Formula  Symmetry  Case  Theory  Remark  Result
N vacancy plus H close to the interface between SiO2 and a polar face of GaN  -  1.3 Å deep in GaN, interface 1, Ga-face (0001) GaN/SiO2  HISS  one site in one model; the defect moves or rebonds away from this site; includes a wider rearrangement of the stack; its depth differs with its charge; not checked against measurements  Eb(H) at constant q = +1 (vs. free H atom, Eb > 0 means bound) 1.95 eV; Eb(H) at constant q = 0 (vs. free H atom, Eb > 0 means bound) 3.39 eV; energy cost of removing the bound H as a free atom with EF at the conduction band edge of GaN 2.89 eV
CH2CHCC/Ni2Al3(10-11) (Al-terminated)  -  -  rev-vdW-DF2  -  minimum adsorbate–surface C–Al distance 1.98 angstrom; max. C-C bond length (adsorbate) 1.50 angstrom; d(C–H) in the adsorbate 1.10 angstrom
a regular Si-O bond near the interface of SiO2 on the polar faces of 4H-SiC (model 3)  -  0.2 Å into the amorphous SiO2 from interface 1, the Si face, (0001), of 4H-SiC against SiO2, total charge 0, reaction: Si-O + H2O → Si-OH + H-O  RPBE  one path at one site in one model; a route with other bond changes is lower; HSE06 and r2SCAN have different tops; not checked against measurements  forward activation energy 1.77 eV; energy of the transition state relative to the final state 2.11 eV
hydroxylated wurtzite ZnO(0001), with 5.6 bridging OH per nm²  -  Cl atom (bonded to Si; one of 2 alike) of intact adsorbed SiHCl3, coverage 0.92 per nm²  r²SCAN on r²SCAN+rVV10 geometries  the slab has an unscreened polarization field; at best metastable, as a reacted form is lower; a bond of the surface opens  ground-state q_Bader(Cl) -0.74 e; Bader charge of Cl with the core hole (hole charge included) -0.03 e; core-hole-induced increase in the adsorbate's Bader electron count (overestimates CT) 0.18; initial-state Cl 2p3/2 CLS range over like atoms (max − min) 0.07 eV
beta-Ga2O3  C2/m, monoclinic  vacancy-Hf pair (V(Ga)–Hf(Ga)), charge 0, spin 1, on the Ga site with 4 O at a mean 1.84 Å and the Ga site with 4 O at a mean 1.84 Å, about C2h symmetry  DD-PBE0 on HSE06 geometries  -  total spin-up minus spin-down population of the Ga atoms -0.03 electrons; total spin-up minus spin-down population of the Hf atoms 0.00 electrons; total spin-up minus spin-down population of the O atoms 2.03 electrons
gas-phase reaction BCl3 + Si(CH3)3(N(CH3)2) → BCl2N(CH3)2 + SiCl(CH3)3  -  -  ωB97X-D3(BJ)  -  reaction entropy change ΔS at 298 K and a pressure of 1 bar -4.7 J/(mol K); vibrational zero-point term in ΔrH 5.2 kJ mol⁻¹
α-quartz SiO2  -  H-Al pair (H(i)–Al(Si)), net magnetization 1 μB (q = +1), 0 μB (q = 0)  HSE06 hybrid DFT  from an extrapolated curve; such values missed their lab check  reorganization energy in charge state +1, from the optimized geometry of charge state 0 0.89 eV; mean number of phonons emitted (Huang–Rhys factor) on relaxing in charge state +1 from the charge 0 geometry 22
bond scission in AlH(CH3)2* to give AlH(CH3)* and CH3* on the CoAl(110) slab terminated by Al and Co and precovered with cobalt at 17.6 atoms/nm²  -  in-plane cell area 0.91 nm²  r²SCAN+rVV10//rev-vdW-DF2  the same calculation in rev-vdW-DF2 missed its lab check on clean surfaces' barriers; the energy of spin polarization is rev-vdW-DF2's; a lower path, on which other bonds change too, may exist; no saddle, as the path falls straight to the products; the slab's lower magnetic state isn't used; a reactant or product has no intact minimum; further bonds break past the saddle  barrier along the proposed path, relative to the gas-phase reactant -2.42 eV
monoclinic ZrO2  P21/c  Nb on Zr's site next to interstitial F, charge 0  r2SCAN meta-GGA  -  net atomic charge from Bader analysis for one O atom 3.3 Å from the center of the defect -1.28 e; net atomic charge from Bader analysis for one O atom 3.5 Å from the center of the defect -1.31 e; net atomic charge from Bader analysis for one O atom 3.6 Å from the center of the defect -1.28 e; net atomic charge from Bader analysis for one Zr atom 3.9 Å from the center of the defect 2.67 e; net atomic charge from Bader analysis for one O atom 3.9 Å from the center of the defect -1.24 e; net atomic charge from Bader analysis for one O atom 4.4 Å from the center of the defect -1.27 e
hydroxylated α-Al2O3 (0001) facet with bridge-bonded OH at a surface concentration of 15.3/nm²  -  C atom (in C13H17HfO; bonded to H and 2 C; one of 3 alike) of the adsorbed product of the step O-H* + Hf(MeCp)2Me(OMe) → O-Hf(MeCp)2(OMe)* + CH4, θ = 0.73 nm⁻²  PBEsol ΔSCF on r²SCAN+rVV10 geometries  not checked against measurements; the product may have lower forms  core-level C 1s binding-energy shift (relative to C bonded to H, 2 C and Hf in gaseous Hf(MeCp)2Me(OMe), a mean over 4 such atoms) -2.65 eV
rhombohedral perovskite LaAlO3  -  Co substitutional on Al (Co(Al)), most stable geometry for each charge state  HSE06 hybrid DFT  rough, as the host's stress is far from linear; a doubtful electronic state; not checked against measurements  defect relaxation volume in charge state +1 at EF = E_VBM -0.6 Å3; ΔV_rel (q = +1, EF = EC) -2.1 Å3
CH2CH2OH adsorbed on Ru(0001) precovered with 1.9 (Cp) per nm²  -  1.59 nm² cell  rev-vdW-DF2  this method missed its lab check on clean surfaces; the clean surface's cell may differ in width  change in adsorbate binding energy from the clean surface (positive = weakened, negative = strengthened) 0.16 eV
VN  P-6m2  Si migration by the vacancy mechanism, on V's site, paired with a vacancy of V  r2SCAN meta-GGA  a structure wasn't relaxed in its final electronic state  Bader charge on Si at the saddle point 2.62 e; magnetic moment of Si at the transition state 0.03 Bohr magnetons; relaxation volume ΔV_rel at the transition state 0.6 Å3; nearest silicon-nitrogen distance at the transition state 1.91 angstrom
hydroxylated m-HfO2(-111) with 2.3 terminal OH, 2.3 bridging OH and 2.3 H2O per nm²  -  surface Hf atom (bonded to 6 O, and to O of the adsorbate; 2.0 Å below the adsorbate-free surface's top heavy atom) beside intact adsorbed MeOH, θ = 0.76 nm⁻²  HSE06 ΔSCF on r²SCAN+rVV10 geometries  its lab check passed, but had no case like this; its calibration, in a metal, may not carry over; less sure for a transition metal in a compound  Hf 4f7/2 core-level binding energy (CLBE, from the surface's pre-adsorption vacuum level, aligned to one measured peak) 21.13 eV
wurtzite AlN  P63mc  interstitial P, charge +5, no free-carrier scattering, 1e20 defects/cm³, averaged over directions  r²SCAN + T-matrix and Boltzmann transport  this method missed its lab check on dopants that give free carriers; the defect's scattering is probably a little low; its structure depends on the supercell's size  lattice contribution to the thermal conductivity at 200 K 209 W m-1 K-1; lattice contribution to the thermal conductivity at 400 K 100 W m-1 K-1; lattice contribution to the thermal conductivity at 600 K 71.5 W m-1 K-1
cubic GaAs  -  Na substitutional on Ga (Na(Ga)), charge -1, spin 1/2, about C3v symmetry, nucleus: As with 3 Ga at 2.44 Å and 1 Na at 2.68 Å, with the most spin  r²SCAN on HSE06 geometries  the isotropic part lacks core polarization; in a test radical the isotropic part was over 25% off the all-electron value  A_iso(⁷⁵As) 91.0 MHz; ⁷⁵As anisotropic hyperfine constant b (A∥ = a + 2b) 175 MHz